* FeB2O4 in C2/c, iron-site aluminum, substituted fraction x = 1/4: r2SCAN+rVV10 (remark: not the ground state) net μ_spin per cell 11 μ_B, max. atomic spin moment ms 3.394 μ_B
* Na2Cu3Ge4O12 in P-1, germanium-site antimony (5-fold site), substituted fraction x = 1/8: SOGGA11 (remark: not the ground state; doubtful: the moment doesn't fit the electron count, so bands are partly filled on this k-mesh) net μ_spin per cell 3.444 μ_B, max. atomic spin moment ms 0.575 μ_B
* α-SrSiO3 in C2/c, silicon-site gallium (site 2 of 2), substituted fraction x = 1/6: TM net μ_spin per cell 1 μ_B, max. atomic spin moment ms 0.217 μ_B
* LaBi2O4I in P4/mmm, Pb substituting for Bi, 1 in 8: r²SCAN net μ_spin per cell 0.905 μ_B, max. atomic spin moment ms 0.115 μ_B